PBEsol ΔSCF on r²SCAN+rVV10 geometries predicts that a surface Ga atom (bonded to 4 O, and to Cl of the adsorbate; 2.0 Å below the adsorbate-free surface's top heavy atom) beside reacted SiCl4 (split into Cl3Si (on O) and Cl (on Ga)) on amorphous InGaZnO4 surface at a coverage of 6.9 OH per nm² (areal coverage of 0.86 per square nanometer) (remark: its lab check passed, but had no case like this; one small patch, and a learned potential made the glass; the surface is metastable, as it has a lower form; other products may be lower) has a Ga 2p3/2 binding energy shift relative to the substrate peak of 0.27 eV.